DFT results

| Formula | Symmetry | Case | Method | Remark | Result |
|---|---|---|---|---|---|
| CuAlSnSe4 | I-4 | +1% (001) biaxial strain | DFT (PBEsol) | - | cell volume per atom 24 Å3/atom |
| scandium(III) selenide | P21/m | - | DFT (PBEsol) | without LO-TO splitting | highest Γ-point phonon frequency 308 cm^-1 |
| Sb2Al3As5 | I-4m2 | pressure: 3 GPa | DFT-LDA | without LO-TO splitting | highest Γ-point phonon frequency 400 cm^-1 |
| CaMgPt2Al | I-4m2 | - | DFT (PBEsol) | - | frequency of the lowest Γ-point optical mode (negative values denote imaginary frequencies) 95.08 cm^-1; 300 K lattice-scattering resistivity in the basal plane 10.72 μΩ·cm; e-ph resistivity at 300 K (I ∥ c) 7.548 μΩ·cm; EPC constant λ 0.271; electronic MFP λ_e (T = 300 K) 14.43 nm |